DFT results

formula, space group, case, method, remark, result
Ag₃Pt, Cmmm, -, GGA-PBE, -, average DOS within approximately ±0.2 eV of the Fermi level 0.308 states/eV per atom; Fermi-surface average of vF 8.199 10⁵ m/s
MoNbS4, P-6m2, -1.2% biaxial strain in the (0001) plane, PBE+D3(BJ), -, out-of-plane strain normal to (0001) 0.268 %
ZnCd₆SeTe₆, Cm, -, r²SCAN, -, a 19.83 Å; lattice parameter b 4.547 Å; c lattice constant 11.16 Å; density 5.646 g/cm3; mean nearest-neighbour distance 2.737 Å; β angle of the conventional unit cell 112.1 degrees
SiGe, Cm, at 1.5 GPa, Tersoff (force field), -, V/N 20.9 Å³/atom
Sn₂InCuO₆, Amm2, -, LDA, -, formation energy from the elements -1.18 eV per atom
cubic CsPbBr3, Pm-3m, +3% biaxial strain in the (111) plane, HSE06@PBE, -, calculated band-gap energy 1.90 eV
antifluorite magnesium methanide, -, -, LDA, -, me* 0.26 m_e
Cd3SeTe2, C2, +3% biaxial strain in the (001) plane, bond-order (force field), doubtful: it relaxed to a cell whose proportions differ from the given one's by over 8%, E_strain 6.253 meV atom⁻¹; ⟨σ∥⟩ (tension positive) 1.168 GPa